DFT results

compound  symmetry  functional  remark  density [g cm⁻³]
Cu₄Pd₅V  Pmma  r2SCAN  elastically unstable  10.3
Ag₂BaSiSe₂S₂  Fmm2  r2SCAN+rVV10  -  5.19